Task: estimate the PBE+D3(BJ) result for zinc-blende CuCl in F-43m (+1.5% biaxial strain in the (110) plane, other dimensions held).
Answer: energy difference ΔE with respect to the unstrained lattice 2.482 meV/atom and direction-averaged in-plane stress σip (positive for tension) 1.691 GPa

Q: What does PET-OMat-S (machine-learned potential) give for GaAl5P3Sb3 in Cm (+1% uniaxial strain along [010])?
A: The energy difference ΔE with respect to the unstrained lattice is 0.667 meV/atom and the uniaxial tensile stress (negative in compression) is 0.828 GPa.

Task: estimate the BLYP+D3 result for ordered Mg0.25Zn0.75O in Pmm2 (under biaxial strain of -0.75% in the (001) plane).
Answer: energy difference ΔE with respect to the unstrained lattice 0.256 meV/atom and direction-averaged in-plane stress σip (positive for tension) -0.435 GPa

Task: estimate the PBE result for tetragonal CaTiO3 (under biaxial strain of +2% in the (001) plane, other dimensions fixed).
Answer: energy difference ΔE with respect to the unstrained lattice 9.831 meV/atom and direction-averaged in-plane stress σip (positive for tension) 6.716 GPa

Task: estimate the PET-OMat-S (machine-learned potential) result for Hg2ZnS2Se in P3m1 (-3% [1-100] uniaxial strain).
Answer: energy difference ΔE with respect to the unstrained lattice 3.474 meV/atom and uniaxial tensile stress (negative in compression) -1.380 GPa

Q: What does PET-OMat-S (machine-learned potential) give for ilmenite LiNbO3 (under biaxial strain of -1.2% in the (0001) plane)?
A: The energy difference ΔE with respect to the unstrained lattice is 2.950 meV/atom and the direction-averaged in-plane stress σip (positive for tension) is -3.451 GPa.

Task: estimate the PBE+D3(BJ) result for Si3Ge3N8 in R3 (+4.5% uniaxial strain along [0001], other dimensions held).
Answer: energy difference ΔE with respect to the unstrained lattice 27.29 meV/atom and uniaxial tensile stress (negative in compression) 17.57 GPa

Q: What does PBE give for Co4Hf4Ge7 in I4/mmm (-0.5% biaxial strain in the (001) plane)?
A: The energy difference ΔE with respect to the unstrained lattice is 0.872 meV/atom and the direction-averaged in-plane stress σip (positive for tension) is -1.852 GPa.